compound	system	theory	remark	isotropic ¹³C hyperfine coupling constant [MHz]	anisotropic ¹³C HFC A<sub>aniso</sub> (A∥ = A<sub>iso</sub> + 2A_aniso) [MHz]
diamond (C)	Al on a lattice site neighboring Sn on a lattice site, charge 0, spin 1/2, about Cs symmetry, nucleus: C with 4 C at 1.50 to 1.62 Å and 1 Al at 2.11 Å, 2.98 Å from the atom with the most spin, mean of 2 alike	r2SCAN on HSE06 geometries	in a test radical the isotropic part was over 25% off the all-electron value	-15.0	1.17